Calculated properties

PET-OMat-S (machine-learned potential) predicts that SnSi₄GeC₄ in Cm, #8 has a volume of 13.3 Å³/atom.
PBEsol+D3(BJ)-ATM gives RbKLi₂Se₂ in P4mm, #99 a volume of 23.3 Å³/atom.